Calculated properties

r²SCAN+rVV10 gives B2H6 adsorbed on Si0.5Ge0.5(100)-(2×1), with one H on each dimer atom (1.22 nm² cell) (remark: one random arrangement of the alloy) a nearest-neighbour distance from the molecule's H to surface Ge of 3.23 Å.